Computed values

3C-SiC (F-43m), vacancy of C, net spin 0 μB at charge +2 and 1 μB at charge +1; HISS (remark: the carrier changes its orbital on the way; from an extrapolated curve; such barriers missed their lab check, and real ones can be far lower); classical capture barrier from the configuration-coordinate curves (electron capture at charge +2): 0.00 eV
aqueous reaction Si(OH)3-NHSi(NH2)3 + HF + H3O⁺ (Si–N cleavage, silicon nitride cluster model), 3 extra explicit H2O, [preassociated etchant] = 1 M, associative mechanism; ωB97M-V/SMD//B3LYP-D4 (remark: this method missed its lab check); electronic energy of the product complex relative to the separated reactants: -164.2 kJ/mol